Computed values

CoMoAs2 (space group P63/mmc) / MACE-MPA-0 (machine-learned potential) / bulk elastic modulus 180 GPa
gamma-TiAl (space group P4/mmm) / BLYP / bulk elastic modulus 103 GPa; vs experimental value: TiAl (γ, P4/mmm): bulk modulus = 110 GPa (298 K)
SrO (space group P63/mmc) / PET-OMAD-S (machine-learned potential) / bulk elastic modulus 87 GPa; vs experimental value: SrO (rocksalt, Fm-3m): bulk modulus = 88 GPa (adiabatic)
FeRuSi4 (space group P4/mmm), 1 + 1 superlattice / PET-OMat-S (machine-learned potential) / bulk elastic modulus 167 GPa
SrNiPtGe (space group P2/c), 2/2 superlattice / PET-OMat-S (machine-learned potential) / bulk elastic modulus 70 GPa
NbMo2Al (space group P4/mmm) / DFT-HSE06 / bulk elastic modulus 212 GPa
HgAsP (space group R3m) / MACE-MPA-0 (machine-learned potential) / bulk elastic modulus 21 GPa
NbFe2Pt (space group P4/mmm) / PET-OMat-S (machine-learned potential) / bulk elastic modulus 99 GPa
ZrTaV2GeSi (space group Pm), 2/2 superlattice / SevenNet-0 (machine-learned potential) / bulk elastic modulus 171 GPa
SrFeCoP2 (space group I-4m2) / DFT-PBEsol / bulk elastic modulus 103 GPa
Mg2SnSiN4 (space group Pm), 2/2 superlattice / PET-OMAD-S+D3(BJ) (machine-learned potential) / bulk elastic modulus 151 GPa
HfVNi2Ge2 (space group Pmm2), 1/1 superlattice / PET-OMat-S (machine-learned potential) / bulk elastic modulus 150 GPa